compound  space group  system  theory  remark  result
YB2C3  Cmmm  -  r2SCAN  -  magnetic moment per atom 0.00 μB/atom
ruarsite (RuAsS)  -  (1 1 -1) slab  r2SCAN  may be polar  surface energy γ 1.42 J m⁻²
Sc3GeB  P4/mbm  -  r2SCAN  -  crystallographic density D_x 3.80 g cm⁻³; atomisation energy per atom 5.03 eV per atom; density of states at the Fermi level 0.196 per eV per atom
K2SrBeI4Br2  Cmc2_1  -  r2SCAN  -  formation energy from the elements -1.60 eV per atom
NiAs-type palladium monotelluride  -  -  r2SCAN, quasi-harmonic to first order  -  r²SCAN orientation-averaged coefficient of linear thermal expansion at 300 K 14.8 ppm/K; average linear thermal expansion coefficient from 300 to 1000 K calculated with r2SCAN 15.1 ppm/K; Grüneisen γ (300 K, r²SCAN) 2.41; isochoric temperature derivative of pressure at 300 K from r2SCAN 4.55 MPa/K
Cu3AsS2  Imm2  -  r2SCAN  -  computed electronic band gap 0.00 eV
Si3C2S2  P-4m2  -  r2SCAN+rVV10  -  atomic volume 14.5 Å³ per atom
Rb2Hf3O6(O2)  P-1  -  HSE06, of the electrons alone, at long wavelengths  -  RI 1.740; refractive index anisotropy (Δn) 0.204
Zr3GeN2  P63/mmc  (10-12) surface  r2SCAN  -  surface energy γ 1.66 J m⁻²
Ta2N  P63/mmc  -  r2SCAN  -  atomic volume 13.4 Å³ per atom
LaAu2Zn3  P6/mmm  -  r2SCAN  -  computed electronic band gap 0.00 eV
Ba5Tl3  P63/mcm  wavelength: 555, thickness: 10  PBEsol  -  yellowness (b*) 12; chroma √(a*² + b*²) 12; flat-surface solar absorptance 42 %; visible light transmission (VLT) at 10 nm film thickness 40 %; width of the photon-energy range with indefinite permittivity 0.00 eV; polarization-dependent reflectance difference (555 nm) 18 points
ScSnS3  P3_112  -  r2SCAN, without spin-orbit coupling, over all directions  -  electron band mass 0.58 m_0
Fe5O8  R-3m  -  r2SCAN  -  formation energy from the elements -1.55 eV per atom
CoNi2Si6  Immm  (0 3 1) slab, non-spin-polarized  r2SCAN  -  surface energy γ 1.39 J m⁻²
FeV2O6  C2/c  -  r2SCAN+U  -  shear modulus 30 GPa; elastic modulus 77 GPa
SrTiO3  R3c  (11-23) surface  r2SCAN  -  surface energy γ 1.25 J m⁻²
BaHo2NiO5  Immm  -  r2SCAN  4f moments left out  largest site-resolved magnetic moment 1.53 μB; magnetization 0.00 T; E(lowest non-FM order) − E(FM) -89 meV per magnetic atom
Cd2ZnTe3  P4_2/mmc  -  r2SCAN+rVV10  -  crystallographic density D_x 4.59 g cm⁻³; energy relative to the most stable decomposition products 179 meV/atom; atomisation energy per atom 2.32 eV per atom
Hf2TeO6  P-31m  -  r2SCAN+rVV10  -  crystallographic density D_x 8.40 g cm⁻³; energy relative to the most stable decomposition products 228 meV/atom; atomisation energy per atom 6.41 eV per atom
AuBi2  P-3m1  -  r2SCAN+rVV10  -  plasma frequency ω_p along a 7.84 eV; plasma frequency for light polarized along b 7.84 eV; ω_p (E ∥ c) 6.66 eV; largest principal plasma frequency 7.84 eV
BaBiFeTiO6  Pmc21  -  r2SCAN+U  -  computed electronic band gap 2.52 eV
ferberite (ferrous tungstate)  P2/c  (0 1 0) slab  r2SCAN  -  ionization potential (IP) 4.47 eV
CrTiO3  C2  -  r2SCAN+U  -  formation energy from the elements -2.74 eV per atom